When Ba5In4Te4S7 [Imm2] is calculated with AMSET without the carriers' screening of phonons (r²SCAN's bands fitted to HSE06's, with spin-orbit coupling), the relative contribution of polar optical phonons to electron scattering in the pure crystal at 600 K is 97 %, the n-type power factor anisotropy at 600 K (AMSET, best-axis peak over worst-axis value at the same doping) is 126.8, the peak n-type thermoelectric power factor S²σ at 600 K along the most favorable axis, from AMSET is 6.0 μW/(cm K²), the n-type electrical conductivity from AMSET at a carrier density of 10¹⁹ cm⁻³ and T = 600 K is 43 S/cm and the electron mobility at n = 10¹⁹ cm⁻³ and 600 K (AMSET) is 27 cm2/V·s.

We ran r2SCAN on Ca$_3$MgO$_4$ [Cmmm, orthorhombic] and found that its volume is 12.7 Å3/atom.

When LiY2TlO [P4/mmm] is calculated with r2SCAN, the mass density is 6.93 g/cm3, the energy relative to the most stable decomposition products is -18 meV per atom, the cohesive energy is 4.51 eV atom⁻¹ and the density of states at the Fermi level is 0.20 per eV per atom.

We ran HSE06 on Ba$_3$AlSb$_3$ [Cmce, orthorhombic] and found that its calculated band gap is 0.98 eV.

We ran r²SCAN's bands fitted to HSE06's (with spin-orbit coupling) on B$_2$AsP [I-42d, tetragonal] and found that its electronic band gap used (HSE06 hybrid functional, spin-orbit effects included) is 1.82 eV.

When the (10-1) surface of La3Cu2 [C2/m] is calculated with r2SCAN, the work function Φ is 2.56 eV.

We ran r2SCAN on MgHgTe2 [R3m] and found that its mass density is 5.77 g/cm3, its energy relative to the most stable decomposition products is 11 meV per atom and its cohesive energy is 2.30 eV atom⁻¹.

We ran Boltzmann equation in r²SCAN+rVV10 on Mg$_2$In$_2$Te$_5$ [P-3m1, trigonal] and found that its off-diagonal share of the lattice thermal conductivity at 300 K from r2SCAN Boltzmann transport is 6.54 %, its ratio of κ$_L$ in the most conductive direction to that in the least conductive at 300 K (Boltzmann transport, r²SCAN) is 3.53, its lattice thermal conductivity along the least conductive direction at 300 K (BTE, r2SCAN) is 0.62 W m⁻¹ K⁻¹, its mean ratio of phonon line width to phonon frequency at 300 K (DFT-BTE, r2SCAN) is 5.20 % and its mean lattice contribution to the thermal conductivity at 300 K in r2SCAN (r2SCAN+vdW for layered and chain materials) is 1.67 W m⁻¹ K⁻¹.

When InGaAlSb3 [Imm2] is calculated with r²SCAN+rVV10, the net magnetic moment μ is 0.00 μB per atom.

When CdIn$_4$P$_4$Se [R3m, rhombohedral] is calculated with r²SCAN+rVV10, the phonon thermal conductivity κ$_{ph}$ in the direction where it is highest, from the Boltzmann equation with r2SCAN at 300 K is 14.85 W m⁻¹ K⁻¹.

When the (31-42) surface of huntite-type YGa3(BO3)4 [R32] is calculated with r²SCAN+rVV10, the γ$_{surf}$ is 1.46 J/m².

When Ag$_2$BeSiTe$_4$ [I-42m, tetragonal] is calculated with HSEsol, the net magnetic moment μ is 0.00 μB per atom.

When Rh$_3$HgPbS$_2$ [R-3m, rhombohedral] (gap: HSE06, wavelength: 365, period: 100, width: 30, height: 150) is calculated with an index that was given by hand (remark: with an index that was given by hand), the WGP ER (λ = 365 nm) is 25.8 dB, the wire-grid transmittance T at λ = 365 nm is 66 %, the film n at 365 nm is 2.14 and the film extinction coefficient at 365 nm is 2.57.

When Ti2AsTe2 [R-3m] is calculated with the Boltzmann equation for a metal (r²SCAN, scaled by Ziman's formula, with PBEsol's spin-orbit correction), the phonon-limited resistivity at 77 K from the Ziman formula (r2SCAN, including any spin-orbit correction) is 8.09 μΩ-cm.

We ran Boltzmann equation in r²SCAN on LiNbO3-type magnesium metastannate and found that its off-diagonal share of the lattice thermal conductivity at 300 K from r2SCAN Boltzmann transport is 1.00 %, its ratio of κ$_L$ in the most conductive direction to that in the least conductive at 300 K (Boltzmann transport, r²SCAN) is 1.24, its lattice thermal conductivity along the least conductive direction at 300 K (BTE, r2SCAN) is 16.54 W m⁻¹ K⁻¹, its mean ratio of phonon line width to phonon frequency at 300 K (DFT-BTE, r2SCAN) is 1.00 % and its κ$_l$,avg at T = 300 K (r²SCAN) is 17.86 W m⁻¹ K⁻¹. Experimentally, MgSnO3 (phase not stated) has a thermal conductivity of 0.0808 W/(cm K), or 8.08 W/(m K) (321.7 K, bulk density 5.18 g/cm3, water absorption 0.26%).

When Sc3Co4P4 [Immm] (gap: HSE06, wavelength: 365, period: 100, width: 30, height: 150) is calculated with Meep, on PBEsol, the WGP ER (λ = 365 nm) is 28.8 dB and the wire-grid transmittance T at λ = 365 nm is 65 %.